With r2SCAN meta-GGA, we obtain for InSiCN (space group P3m1, No. 156) an energy of formation of -0.18 eV/atom. With DFT (PBEsol), we obtain for TlInTi₂O₇ (thallium indium titanium oxide) (space group C2, No. 5) a mean electronic relative permittivity of 5.023 and a long-wavelength refractive index (mean over directions) of 2.241. Calculations on GaSi₂Ge (space group R3m, No. 160) with r2SCAN meta-GGA yield a volume of 18.1 Å³/atom. Calculations on VN2F4 (space group P-1) with HSE06+D3(BJ) yield a largest spin moment on one atom of 0.824 μB. Calculations on CsNa₂InCl₆ (cesium sodium indium chloride) (space group R3, No. 146) with r2SCAN+rVV10+SOC yield a volume of 27.7 Å³/atom. With PET-OMat-S (machine-learned potential), we obtain for B3As2Sb (space group Imm2) (+2.4% biaxial strain in the (010) plane) an energy relative to the unstrained cell of 15.26 meV/atom and a mean in-plane stress, positive in tension of 6.334 GPa. With DFT-LDA, we obtain for Y6Ge3Se2S (space group C2/m) a density of states within about 0.4 eV of the Fermi level of 0.289 states/eV per atom. Calculations on Nb2CrMn (space group Fm-3m) (-2% uniaxial strain along [001]) with HSE06 hybrid DFT yield a volume of 14.1 Å³/atom.